Calculated properties

* Ag₂MnHfS₄ [Pm]: r2SCAN+rVV10 maximum magnetic moment on an individual atom 4.21 μB, saturation magnetization 0.00 T, energy of the lowest non-ferromagnetic order relative to the ferromagnetic state -27 meV per magnetic atom